First-principles data

HSE06 ΔSCF on r2SCAN+rVV10 geometries gives a C atom (in C13H17HfO; bonded to H, 2 C and Hf; C-C 1.41 to 1.42 Å, C-Hf 2.55 Å; one of 4 alike) of the adsorbed product of the step O-H* + Hf(MeCp)2Me(OMe) → O-Hf(MeCp)2(OMe)* + CH4 on hydroxylated α-Al2O3(0001) slab carrying 15.3 bridging OH groups per square nanometer of surface (adsorbed at a surface density of 0.73 × 10¹⁴ per cm²) (remark: not checked against measurements; the product may have lower forms) a core-level C 1s binding-energy shift (relative to C bonded to H, 2 C and Hf in gaseous Hf(MeCp)2Me(OMe), a mean over 4 such atoms) of -1.63 eV.
HSE06 ΔSCF on r2SCAN+rVV10 geometries predicts that a C atom (in a molecule with no bond to the surface; bonded to 3 H and C; one of 2 alike) of intact adsorbed iPrOH on α-SiO2(0001) (quartz) with 9.7 geminal Si–OH groups per nm² (adsorbed at a surface density of 0.70 × 10¹⁴ per cm²) (remark: not checked against measurements) has a carbon 1s binding-energy shift relative to gas-phase (CH3)2CHOH C bonded to 3 H and C, averaged over 2 such atoms of -0.33 eV.
PBEsol ΔSCF on r2SCAN+rVV10 geometries predicts that a C atom (in C8H8O2Ru; bonded to H, 2 C and Ru; C-C 1.42 to 1.43 Å, C-Ru 2.16 Å; one of 2 alike) of the adsorbed product of the step Ru(chd)(CO)3 → Ru(chd)(CO)2* + CO (chd = 1,3-cyclohexadiene) on (0001)-oriented β-Si3N4 with surface concentrations of 6.0 × 10¹⁴ NH2/cm² and 6.0 × 10¹⁴ NH/cm² (adsorbed at a surface density of 0.67 × 10¹⁴ per cm²) (remark: not checked against measurements; the product may have lower forms) has a core-level C 1s binding-energy shift (relative to C bonded to H, 2 C and Ru in gaseous Ru(chd)(CO)3, C-C 1.43 to 1.51 Å, C-Ru 2.22 Å) of -1.32 eV.
PBEsol ΔSCF on r2SCAN+rVV10 geometries gives a C atom (bonded to 3 H and Si; one of 3 alike) of intact adsorbed SiMe3(NH2) on bare Cu(111) (coverage 1.14 per nm²) (remark: not checked against measurements; the hole is probably overscreened in this small cell) a core-level C 1s binding-energy shift (relative to C bonded to 3 H and Si in gaseous SiMe3(NH2), after adding the adsorbate-free surface's work function) of -0.59 eV.
RPBE ΔSCF on r2SCAN+rVV10 geometries predicts that a C atom (bonded to H, 2 C and Ru; one of 4 alike) of intact adsorbed RuCp2 on clean (110) surface of tungsten (adsorbed at a surface density of 0.88 × 10¹⁴ per cm²) (remark: not checked against measurements; partly dissociated, with a bond stretched by over 18%) has a C 1s core-level shift relative to C bonded to H, 2 C and Ru in gas-phase RuCp2 (adsorbate-free surface's work function added) of -0.86 eV.
PBEsol ΔSCF on r2SCAN+rVV10 geometries predicts that a C atom (bonded to 3 H and N; C-N 1.45 Å) of intact adsorbed Ti(NMe2)4 on ZrO2(-111) (monoclinic, clean surface) (adsorbed at a surface density of 0.75 × 10¹⁴ per cm²) (remark: not checked against measurements) has a C 1s BE shift, ref. C bonded to 3 H and N in gaseous Ti(NMe2)4, averaged over 8 such atoms of -0.22 eV.
PBEsol ΔSCF on r2SCAN+rVV10 geometries gives a C atom (bonded to H and 2 C, and to Hf of the surface) of intact adsorbed hexafluoroacetylacetone (enol) on hydroxylated m-HfO2(-111) with 2.3 terminal OH, 2.3 bridging OH and 2.3 H2O per nm² (adsorbed at a surface density of 0.76 × 10¹⁴ per cm²) (remark: not checked against measurements; at best metastable, as a reacted form is lower; a bond of the surface opens) a C 1s core-electron binding energy shift (ΔCEBE) relative to C bonded to H and 2 C in the free Hhfac molecule of -2.68 eV.
HSE06 ΔSCF on r2SCAN+rVV10 geometries gives a C atom (in CH3; bonded to 3 H, and to Si of the surface; one of 2 alike) of reacted InMe3 (split into CH3In (on Si) and 2 × CH3 (on Si)) on (2×2) adatom and rest-atom reconstruction of bare Si(111) (adsorbed at a surface density of 0.65 × 10¹⁴ per cm²) (remark: not checked against measurements; the real surface's full reconstruction is left out; other products may be lower) a C 1s core-electron binding energy shift (ΔCEBE) from C attached to 3 H and one In in gaseous Me3In of -0.76 eV.
RPBE ΔSCF on r2SCAN+rVV10 geometries gives a C atom (bonded to H and C, and to 2 Ru of the surface) of intact adsorbed C2H2 on (0001) surface of ruthenium with every fcc hollow occupied by one hydrogen atom (adsorbed at a surface density of 0.99 × 10¹⁴ per cm²) (remark: not checked against measurements; at best metastable, as a reacted form is lower; a bond of the surface opens) a C 1s CLS (ref. C bonded to H and C in gaseous C2H2, work function of the adsorbate-free surface added) of -2.81 eV.
r2SCAN ΔSCF on HSE06 geometries gives a C atom (bonded to 4 Si at 1.86 to 1.93 Å; 3.7 Å from the defect's centre; 3.8 Å into the 4H-SiC from the interface) at interstitial H (charge -1; 6.8 Å into the 4H-SiC from the interface) in a stack of SiO2/4H-SiC(11-20) structure after nitridation (remark: atoms' shifts narrowly missed their lab check; one small model of the interface) a C 1s core-level shift (CLS) referenced to the average binding energy inside the 4H-SiC with the defect absent of -0.59 eV.
HSE06 ΔSCF on r2SCAN+rVV10 geometries predicts that a C atom (bonded to 3 H and C; C-C 1.53 Å; one of 3 alike) of intact adsorbed SiH3(NiPr2) on bare AlN(10-10) (coverage 1.08 per nm²) (remark: not checked against measurements; at best metastable, as a reacted form is lower) has a C 1s binding energy shift relative to C bonded to 3 H and C in gas-phase SiH3(NiPr2) of 0.38 eV.